Simulation summary

crystal & space group & system & functional & remark & slope of the formation energy with tensile strain under uniaxial stress along [100] (maximum over orientations) [meV/%] \\
\hline
L12 scandium trialuminide & Pm$\bar{3}$m, #221 & Fe replacing Al & DFT-PBEsol & not checked against measurements & 20 \\